First-principles data

Crystal; Space group; System; Functional; E_f [eV atom⁻¹]; lab value
TiSi15C16; P3m1; -; r2SCAN; -0.26; -
ZnAuF7; Pmma; -; r²SCAN+rVV10; -1.54; -
Na2IrN; P3112; -; r2SCAN; -0.18; -
CuVO3; C2/c; -; r²SCAN+U; -1.76; -
hexagonal tungsten bronze-type aluminum fluoride; -; -; r2SCAN; -3.86; AlF3 (R-3c): formation enthalpy -1505 kJ/mol (298 K)
Sc2Ni2In; Cmmm; -; r2SCAN; -0.54; -
CsMgAlH6; Imma; -; r2SCAN; -0.29; -
V2B5; Fmmm; without spin polarization; r2SCAN; -0.57; -
PtAu2; P-3m1; -; r²SCAN+D4; 0.01; -
Mo20FeSi42; Immm; -; r2SCAN; -0.45; -
InTi4N5; R-3m; -; r2SCAN; -1.46; -
lanthanum trihydride; Pm-3m; -; HSE06; -0.23; -
ordered Zn2In1.5Ga1.5As3Te2; Pc; -; r²SCAN+rVV10; -0.44; -
BaLuHO2; Imma; -; r2SCAN; -2.65; -
Li5NiCu2Sn3; I-4m2; -; r2SCAN; -0.29; -
GaSb3S6; P21/m; -; r²SCAN+rVV10; -0.39; -
Zr32N43; P-1; -; r2SCAN; -1.75; -
V2O5·3H2O; P1; -; r2SCAN; -1.63; -
KRuO3; Pm-3m; -; r2SCAN; -1.36; -
double perovskite Ba2YBiO6; Fm-3m; -; r²SCAN+rVV10; -2.74; -
RbKHf4Sb4ON; P2/m; -; r2SCAN; -0.99; -
Sc2Hf4Ta2C7; C2/m; -; r2SCAN; -0.87; -
PtSiS; P213; -; PBEsol; -0.79; -
Fe3Pd; Fm-3m; -; r2SCAN; 0.01; -